DFT results

With LAK on r²SCAN geometries, we obtain for an O atom (bonded to 5 Zn; 3.06 Å from the defect) at interstitial H (charge -1; as a hydroxyl; nearest metals Zn at 2.5 Å, Ga at 2.7 Å, Zn at 2.7 Å, In at 2.8 Å and Zn at 2.8 Å) in InGaZnO4 in the amorphous state (remark: such values missed their lab check; a learned potential made the glass; metals trap two of the electrons, and in HSE06 such forms are almost never as stable as charge +1; includes a lasting rearrangement of the glass) a quadrupole coupling C_Q of ¹⁷O of 1.71 MHz.